zincblende SiC, O substituting for C, 3C polytype, charge +1, spin 1/2, about Td symmetry, nucleus: C with 4 Si at 1.88 to 1.89 Å, 4.66 Å from the atom with the most spin, mean of 12 alike by r²SCAN on HSE06 geometries (remark: the cell is far too small for this state; in a test radical the isotropic part was over 25% off the all-electron value) -> isotropic ¹³C hyperfine coupling constant 18.9 MHz, ¹³C anisotropic hyperfine parameter b (A∥ = a + 2b) 0.04 MHz